Task: estimate the r2SCAN on HSE06 geometries result for the boron–fluorine complex (B_{C}–Fᵢ) in 4H-SiC (4H polytype, charge +1, spin 1/2, on the quasi-cubic site of C, about Cs symmetry, nucleus: C with 4 Si at 1.89 to 1.90 Å, 3.05 Å from the atom with the most spin, mean of 2 alike).
Answer: local spin population from Voronoi analysis 0.051 electrons

Q: What does HSE06 hybrid DFT give for Si on Hf's site in HfSiO4 (I41/amd) (charge +2, spin 1, about C1 symmetry, nucleus: Si with 5 O at 1.70 to 1.91 Å and 1 Si at 2.52 Å, part of the defect, 2.68 Å from the atom with the most spin) (remark: a lower, rearranged state exists)?
A: The local spin population from Voronoi analysis is -0.004 electrons, the N_p↑ − N_p↓ in the atom's PAW sphere is -0.001 electrons and the d-projected spin magnetization within the atom's PAW sphere is -0.001 electrons.